intermetallic ZnCu<sub>2</sub> (space group Fd-3m) by AM05 => D(E) averaged from about 0.2 eV below to about 0.2 eV above E<sub>F</sub> 0.381 states/eV per atom
BaSSe<sub>2</sub> (space group Cc) by DFT (PBEsol) => speed of sound (shear waves, polycrystal) 1.490 km/s, elastic-constant Debye temperature T<sub>D</sub> 157.8 K
lanthanum platinum copper carbide (La<sub>2</sub>PtCuC) (space group P4/mmm) by DFT (PBEsol) => E<sub>f</sub> -0.31 eV per atom
intermetallic FePd<sub>3</sub> (space group R-3m) by optB88-vdW => D(E) averaged from about 0.4 eV below to about 0.4 eV above E<sub>F</sub> 1.090 states/eV per atom, spin polarisation near the Fermi level -54.34 %, largest on-site spin moment 3.192 μ_B [experimental value: FePd3 (Cu3Au type, Pm-3m): ordered moment 2.73 μB (for Fe, 300 K, neutron diffraction and magnetization)]